First-principles data

Q: What does B3LYP-D4/C-PCM give for the first activated complex formed as HF splits the aluminum–antimony bond of AlCl2(H2O)-SbH2 (a cluster mimicking AlSb) in aqueous solution (3 further explicit waters, etchant at 1 mol/L, a path on which the metal first binds the new group; at this point: Al-F forms and H transfer)?
A: The internuclear distance of the scissile Al–Sb bond to the leaving group is 2.666 Å, the imaginary frequency magnitude is 126 cm⁻¹, the forming Al–F bond distance is 2.355 Å and the angle θ between the incipient bond and the bond to the leaving group (LG) is 84 °.